DFT results

Crystal & Case & Theory & Remark & Result \\
\hline
rhodium (111) surface, bare before adsorption, with 4.0 × 10¹⁴ N atoms/cm² adsorbed & 0.75 nm² cell & rev-vdW-DF2//r2SCAN+rVV10 & its electronic state is in doubt; r2SCAN+rVV10 missed its lab check on level shifts; r2SCAN+rVV10's magnetism here may be an artefact & electron work function 5.78 eV; work function shift with respect to the unmodified surface 0.34 eV \\
GaN(10-10), with one F on each top Ga and one H on each top N & Cl atom (in Cl2MoO2; bonded to Mo; one of 2 alike) of reacted MoO2Cl2 (turned into Cl2FMoO2 (with F from the slab, on F and Ga)), coverage 1.01 per nm² & r2SCAN ΔSCF on r2SCAN+rVV10 geometries & not checked against measurements; other products may be lower & Cl 2p3/2 binding energy shift relative to Cl bonded to Mo in gas-phase MoO2Cl2 -1.97 eV; initial-state contribution to the Cl 2p3/2 core-level shift relative to Cl bonded to Mo in gas-phase MoO2Cl2 -0.65 eV; final-state component ΔE_final of the Cl 2p3/2 shift from Cl bonded to Mo in MoO2Cl2 gas -1.32 eV \\